Computed values

With r²SCAN, we obtain for Cu₃RhMg₂ (R-3m, #166) a formation energy per atom of -0.2 eV per atom.
Calculations on La2Cu2O5 (P-1) with r²SCAN yield a formation energy per atom of -2.4 eV per atom.
Calculations on MoCrHgF₆ (P-31c, #163) with r2SCAN+U yield a formation energy per atom of -2.5 eV per atom.
Calculations on Cu₃NiCa₃ (C2/m, #12) with r²SCAN yield a formation energy per atom of -0.1 eV per atom.
Calculations on RhYCa₂Sr (P4/mmm, #123) with r²SCAN yield a formation energy per atom of -0.3 eV per atom.
With r²SCAN, we obtain for Cu₂NiCa₃ (Pnma, #62) a formation energy per atom of -0.1 eV per atom.
Calculations on In₃Te₂Se₂ (C2/m, #12) with r2SCAN+rVV10 yield a formation energy per atom of -0.5 eV per atom.
Calculations on CeLa₃O₄Se₃ (Amm2, #38) with r²SCAN yield a formation energy per atom of -3.1 eV per atom.